We ran DFT (PBE) on MnFeS2O8 in C2/m (1 + 1 superlattice) and found that its formation energy from the elements is -1.32 eV/atom. When monoclinic Sn2S3Te in C2 is calculated with AM05 (remark: doubtful: it includes the strain energy of another functional's geometry), the formation energy from the elements is -0.21 eV/atom. We ran PET-OMAD-S (machine-learned potential) on Y2GaN3 in P-3m1 and found that its formation energy from the elements is -1.24 eV/atom. When La2AlGaO6 in P4/mmm (1 + 1 superlattice) is calculated with PBE+D3(BJ) (remark: doubtful: it includes the strain energy of another functional's geometry), the formation energy from the elements is -3.00 eV/atom. We ran PBE+D3(BJ) on Al3PSbAs in Pmm2 (1 + 1 superlattice) (remark: doubtful: it includes the strain energy of another functional's geometry) and found that its formation energy from the elements is -0.32 eV/atom. When rhombohedral Hf2ZrSnH8 in R-3m (2 + 2 superlattice) is calculated with PET-MAD-S 1.6 (machine-learned potential), the formation energy from the elements is -0.25 eV/atom. We ran DFT (PBEsol) on trigonal Cu2ScGaO4 in P-3m1 (1 + 1 superlattice) and found that its formation energy from the elements is -1.88 eV/atom. We ran rev-vdW-DF2 on trigonal HgZnSeS in P3m1 (remark: doubtful: it includes the strain energy of another functional's geometry) and found that its formation energy from the elements is -0.46 eV/atom. We ran MACE-MPA-0 (machine-learned potential) on 1T-NiTe2 in P-3m1 and found that its formation energy from the elements is -0.26 eV/atom. Measurements on it find a formation enthalpy of -21 kcal/mol (298 K). When monoclinic HfZrCN in Pm (2 + 2 superlattice) is calculated with DFT (PBEsol), the formation energy from the elements is -1.50 eV/atom. When MnFeC2O6 in R-3 (1 + 1 superlattice) is calculated with DFT (PBEsol) (remark: not the ground state), the formation energy from the elements is -1.32 eV/atom. When Ga3As2Bi in I-4m2 is calculated with MACE-MPA-0 (machine-learned potential), the formation energy from the elements is -0.20 eV/atom.